r2SCAN+rVV10 gives magnesite (magnesium carbonate) in No. 167 a net magnetization of 0.0 μB/atom.
r2SCAN+U gives LiTaO₃ (lithium metatantalate) in No. 167 a net magnetization of 0.0 μB/atom.
r2SCAN meta-GGA predicts that Zr3AsTe3 in P21/m has a net magnetization of 0.0 μB/atom.
r2SCAN meta-GGA gives Cs₂CeCl₆ (dicesium cerium hexachloride) in No. 164 a net magnetization of 0.0 μB/atom.